Simulation summary

La2 N2 Zn1 in I4/mmm, O incorporated on the N sublattice, 1 in 10 by DFT (r2SCAN) => energy of substitution -3.2 eV
LaZnGa3 in I4mm, Ge substituting for Ga (5-fold site), 1 in 15 by PET-OMat-S (machine-learned potential) => energy of substitution 0.3 eV
Cu3 Ga2 Y1 in P6$_3$/mmc, Si incorporated on the Ga sublattice, 1 in 12 by DFT-LDA (remark: doubtful: it includes the strain energy of another functional's geometry) => energy of substitution -0.4 eV
B3 Co1 W3 in Cmcm, Nb incorporated on the W sublattice (15-fold site), 1 in 18 by MACE-MPA-0 (machine-learned potential) => energy of substitution -0.7 eV
Ca2 Cu4 P1 Si3 in P4mm, As incorporated on the P sublattice, 1 in 4 by hybrid DFT (HSE06) => energy of substitution 0.2 eV
ordered Sn$_{0.6}$Ge$_{0.4}$ in Cm, In incorporated on the Sn sublattice (site 6 of 6), 1 in 18 by DFT (PBEsol) => energy of substitution 0.1 eV
In5Ga3Se8 in P3m1, Al substituting for In (site 5 of 5), 1 in 15 by r²SCAN+D3(BJ) => energy of substitution -0.4 eV
NaBe4As3 in P4/mmm, Hg substituting for Na, 1 in 8 by SevenNet-l3i5 (machine-learned potential) => energy of substitution 1.7 eV
F6 Ga1 Sn1 Tl1 in P3, Sb incorporated on the Sn sublattice, 1 in 6 by r²SCAN+rVV10 (remark: doubtful: it includes the strain energy of another functional's geometry) => energy of substitution 3.1 eV
As3 In8 P1 Sb4 in Cm, Ge incorporated on the Sb sublattice (site 2 of 4), 1 in 12 by MS0 (remark: doubtful: it includes the strain energy of another functional's geometry) => energy of substitution 0.7 eV
magnesium silicide (Mg$_2$Si) in Pnma, Ag incorporated on the Mg sublattice (12-fold site), 1 in 16 by hybrid DFT (HSE06) (remark: doubtful: it includes the strain energy of another functional's geometry) => energy of substitution 0.4 eV
Fe6 Ga1 Mn1 in P$\bar{6}$m2, Al incorporated on the Fe sublattice (site 2 of 2), 1 in 18 by DFT (PBEsol) (remark: doubtful) => energy of substitution -0.3 eV
delafossite copper aluminum oxide in R$\bar{3}$m, Ir incorporated on the Al sublattice, 1 in 7 by r²SCAN+D3(BJ) => energy of substitution 7.1 eV
gadolinium tantalate (GdTaO$_4$) in P2/c, Co incorporated on the Ta sublattice, 1 in 4 by hybrid DFT (HSE06) (remark: doubtful: it includes the strain energy of another functional's geometry) => energy of substitution 10.1 eV
Ga6AsSb5 in R3, Pb substituting for Ga (site 4 of 4), 1 in 12 by DFT (PBEsol) => energy of substitution 1.2 eV
AgBO2 in C2/m, Si substituting for B, 1 in 8 by hybrid DFT (HSE06) (remark: doubtful: it includes the strain energy of another functional's geometry) => energy of substitution 1.3 eV